Computed values

When IrPtGa₂ (P4/mmm, #123) is calculated with DFT-r2SCAN, the states at the Fermi level is 0.25 per eV per atom.

We ran DFT-r2SCAN on RhPd₁₄Ag (Amm2, #38) and found that its formation energy is 0.03 eV per atom.

When Co₅Al (Cmmm, #65) is calculated with DFT-r2SCAN, the volume is 11.2 Å³ per atom.

We ran DFT-r2SCAN on LaRuAsF (P4/nmm, #129) and found that its states at the Fermi level per eV per atom of its element (La 5d) is 0.98, its states at the Fermi level per eV per atom of its element (La 4f) is 0.25, its states at the Fermi level per eV per atom of its element (Ru 4d) is 0.67, its states at the Fermi level per eV per atom of its element (As 4s) is 0.010, its states at the Fermi level per eV per atom of its element (As 4p) is 0.26 and its states at the Fermi level per eV per atom of its element (F 2p) is 0.045.

When MgZnPbAs₂ (P3m1, #156) is calculated with DFT-r2SCAN, the electron density of states mass is 0.38 m_e, the effective density of conduction states at 300 K is 5.9e+18 per cm³, the distance to the next conduction band is 0.71 eV, the hole mass is 0.19 m_e, the hole density of states mass is 0.18 m_e and the effective density of valence states at 300 K is 1.9e+18 per cm³.

We ran r²SCAN+rVV10 on PdBiSb (F-43m, #216) and found that its states at the Fermi level is 0.27 per eV per atom.

When Fe5Pt4 (I4/mmm) is calculated with DFT-r2SCAN, the net magnetic moment is 1.88 μB per atom.

We ran r²SCAN+U on CaTi2O4 (Pmmn) and found that its mean electron effective mass is 3.20 electron masses.

When BaSnTe3 (C2/m) is calculated with r²SCAN+rVV10, the mean electron effective mass is 0.24 electron masses.

We ran r²SCAN+rVV10 on KTlPdBr₆ (C2, #5) and found that its calculated least direct gap with spin-orbit coupling is 1.19 eV.

When AgTa2O6 (P4/mmm) is calculated with DFT-r2SCAN, the magnetisation is 0.096 T and the spin polarisation at Fermi level is -97 %.

When ZnGe2As3 (Cc) is calculated with DFT-r2SCAN, the states at the Fermi level per eV per atom of its element (Zn 3d) is 0.007, the states at the Fermi level per eV per atom of its element (Ge 4s) is 0.18, the states at the Fermi level per eV per atom of its element (Ge 4p) is 0.23, the states at the Fermi level per eV per atom of its element (As 4s) is 0.055 and the states at the Fermi level per eV per atom of its element (As 4p) is 0.28.

We ran DFT-r2SCAN on EuBi(PO4)2 (I-4m2) and found that its nearest neighbours (P–O) is 1.54 Å, its nearest neighbours (Eu–O) is 2.39 Å and its nearest neighbours (Bi–O) is 2.41 Å.

We ran DFT-r2SCAN on SrNi₃Zn₆ (R3m, #160) and found that its mean Bader charge (Sr) is 1.29 e, its mean Bader charge (Ni) is -0.45 e and its mean Bader charge (Zn) is 0.01 e.

When RbAuBr₃ (C2/m, #12) is calculated with r²SCAN+rVV10, the electron density of states mass is 0.99 m_e, the effective density of conduction states at 300 K is 2.5e+19 per cm³, the distance to the next conduction band is 3.05 eV, the hole mass is 0.32 m_e, the hole density of states mass is 0.76 m_e and the effective density of valence states at 300 K is 1.7e+19 per cm³.

When YCoAl₅ (P4/mmm, #123) is calculated with DFT-r2SCAN, the electrons per atom (filled shells, Y 4d) is 2.7, the band centre from the Fermi level (filled shells, Y 4d) is -2.58 eV, the electrons per atom (filled shells, Co 3d) is 8.1, the band centre from the Fermi level (filled shells, Co 3d) is -1.92 eV, the electrons per atom (filled shells, Al 3p) is 2.1 and the band centre from the Fermi level (filled shells, Al 3p) is -3.39 eV.

When Mg₂Pd₄Pt₂B (I4/mmm, #139) is calculated with DFT-r2SCAN, the colour CIELAB (L*) is 83, the colour CIELAB (a*) is 1, the colour CIELAB (b*) is 5 and the colour CIELAB (C*) is 5.

We ran DFT-r2SCAN on BaV2P2 (I4/mmm) and found that its log moment slope with log volume is 2.89 and its hydrostatic bulk modulus is 72.2 GPa.

When Ti₄CuSi₄ (C2/m, #12) is calculated with DFT-r2SCAN, the mean Bader charge (Ti) is 1.29 e, the mean Bader charge (Cu) is -0.63 e and the mean Bader charge (Si) is -1.13 e.

When La₂FeIr₃As₄ (P-4m2, #115) is calculated with DFT-r2SCAN, the resistivity times mean free path along worst axis is 38.0 ×10⁻¹⁶ Ω m².

When Y₅Sc₃S₈ (R-3m, #166) is calculated with DFT-r2SCAN, the interband ε2 (0.5 eV) is 12, the interband ε2 (0.75 eV) is 4.1, the interband ε2 (1 eV) is 2.5, the interband ε2 (1.25 eV) is 2.1, the interband ε2 (1.5 eV) is 1.8 and the interband ε2 (2 eV) is 1.4.

When cesium carbonate (P2₁/c, #14) is calculated with DFT-r2SCAN, the field gradient Vzz (C) is 2.98 ×10²¹ V/m² and the field gradient's asymmetry (C) is 0.05.

When Ag₂PdSn (F-43m, #216) is calculated with DFT-r2SCAN, the formation energy is -0.15 eV per atom.

We ran DFT-r2SCAN on ScVGe (I4/mmm, #139) and found that its net magnetic moment is 0.00 μB per atom.

When TaNbRuRh (I-4m2, #119) is calculated with DFT-r2SCAN, the permittivity at 633 nm (ε1) is 11 and the permittivity at 633 nm (ε2) is 32.

When CaNi₂P₂ (I4/mmm, #139) is calculated with DFT-r2SCAN, the absorption of a small sphere in water (400 to 700 nm) is 17 μm²/μm³ and the absorption of a small sphere in water (700 to 1350 nm) is 10 μm²/μm³.

We ran r²SCAN+rVV10 on C₂₀H₂₀O₆ (P-1, #2) and found that its mean Bader charge (C) is 0.25 e, its mean Bader charge (H) is 0.12 e and its mean Bader charge (O) is -1.22 e.

When CrSnGeO₆ (P4₂nm, #102) is calculated with r²SCAN+U, the electrons per atom (filled shells, Cr 3d) is 3.9, the band centre from the valence band top (filled shells, Cr 3d) is -3.17 eV, the electrons per atom (filled shells, Sn 5s) is 0.6, the band centre from the valence band top (filled shells, Sn 5s) is -7.05 eV, the electrons per atom (filled shells, Sn 5p) is 0.9 and the band centre from the valence band top (filled shells, Sn 5p) is -4.63 eV.

We ran r²SCAN+U on Bi₂CoRhO₆ (P2₁/c, #14) and found that its calculated band gap with spin-orbit coupling is 0.00 eV.

We ran DFT-r2SCAN on TaV₂W₂ (R-3m, #166) and found that its states at the Fermi level per eV per atom of its element (Ta 5d) is 0.60, its states at the Fermi level per eV per atom of its element (V 3d) is 1.40 and its states at the Fermi level per eV per atom of its element (W 5d) is 0.54.

We ran DFT-r2SCAN on NiPt₂ (C2/m, #12) and found that its electrons per atom (filled shells, Ni 3d) is 8.6, its band centre from the Fermi level (filled shells, Ni 3d) is -2.42 eV, its electrons per atom (filled shells, Pt 5d) is 9.0 and its band centre from the Fermi level (filled shells, Pt 5d) is -3.50 eV.

We ran DFT-r2SCAN on Ti₄Ir₇Si₆ (Im-3m, #229) and found that its electrons per atom (filled shells, Ti 3d) is 2.8, its band centre from the Fermi level (filled shells, Ti 3d) is -2.99 eV, its electrons per atom (filled shells, Ir 5d) is 8.0, its band centre from the Fermi level (filled shells, Ir 5d) is -4.13 eV, its electrons per atom (filled shells, Si 3p) is 2.9 and its band centre from the Fermi level (filled shells, Si 3p) is -4.93 eV.